Simulation summary

We ran LDA on the (010) surface of Cu2CdSiS3Se [Cm] (15.5 Å film) (remark: doubtful: it includes the strain energy of another functional's geometry) and found that its surface energy is 0.8 J/m².

We ran PBEsol on a (11-20) slab of Al1 Ca1 Cu2 [R-3m, #166] (thickness t = 12.6 Å) and found that its surface energy is 1.3 J/m².

We ran r2SCAN+SOC on the (110) surface of Y5PtAu4 [P4/mmm] (10.0 Å film) (remark: doubtful: it includes the strain energy of another functional's geometry) and found that its surface energy is 1.1 J/m².

When a (100) slab of Cu1 Ge2 Pd1 Sr1 [I-4m2, #119] (thickness t = 6.5 Å) is calculated with r2SCAN+SOC (remark: doubtful: it includes the strain energy of another functional's geometry), the surface energy is 1.1 J/m².

We ran LDA on a (010) slab of Ag1 Sn5 [Cmmm, #65] (thickness t = 7.3 Å) (remark: doubtful: it includes the strain energy of another functional's geometry) and found that its surface energy is 0.5 J/m².

When a (100) slab of ordered In<sub>0.6</sub>Al<sub>0.4</sub>P<sub>0.8</sub>As<sub>0.2</sub> [C2, #5] (thickness t = 18.2 Å) is calculated with WC (remark: doubtful: it includes the strain energy of another functional's geometry), the surface energy is 1.3 J/m².

We ran HSE06 on a (11-20) slab of ordered GaP<sub>0.5</sub>Sb<sub>0.5</sub> [P3m1, #156] (thickness t = 8.1 Å) (remark: doubtful: it includes the strain energy of another functional's geometry) and found that its surface energy is 0.4 J/m².

When the (010) surface of Mg2Zn2Se3Te [Cm] (8.3 Å film) is calculated with MS1 (remark: doubtful: it includes the strain energy of another functional's geometry), the surface energy is 0.4 J/m².